Simulation summary

formula  symmetry  system  functional  remark  result
monoclinic hafnium(IV) oxide  P21/c, #14  carbon at an interstitial site (C_i), total magnetic moment 1 μB for q = -1 and 0 μB for q = -2, metastable configuration at q = -1  DD-r2SCAN  one charge is never the lowest (negative U); such values missed their lab check  E(q = -1, R_eq of q = -2) − E(q = -1, R_eq of q = -1) 1.17 eV; dimensionless Huang–Rhys coupling constant S for the defect relaxing in charge state -1 from its charge -2 geometry 35; effective phonon frequency ħΩ for charge state -1 in the -1/-2 configuration coordinate diagram 28 meV; E(q = -2, R_eq of q = -1) − E(q = -2, R_eq of q = -2) 1.21 eV; dimensionless Huang–Rhys coupling constant S for the defect relaxing in charge state -2 from its charge -1 geometry 31; effective phonon frequency ħΩ for charge state -2 in the -1/-2 configuration coordinate diagram 33 meV
monoclinic zirconium(IV) oxide  -  mercury at the zirconium position (Hg_Zr), spin-polarized, total moment 1 μB at charge state -3 and 0 μB at charge state -4  HSE06  one charge is never the lowest (negative U); it has rearranged away from the named sites; such values missed their lab check  E(q = -3, R_eq of q = -4) − E(q = -3, R_eq of q = -3) 1.34 eV; dimensionless Huang–Rhys coupling constant S for the defect relaxing in charge state -3 from its charge -4 geometry 89; effective phonon frequency ħΩ for charge state -3 in the -3/-4 configuration coordinate diagram 12 meV; E(q = -4, R_eq of q = -3) − E(q = -4, R_eq of q = -4) 1.55 eV; dimensionless Huang–Rhys coupling constant S for the defect relaxing in charge state -4 from its charge -3 geometry 75; effective phonon frequency ħΩ for charge state -4 in the -3/-4 configuration coordinate diagram 18 meV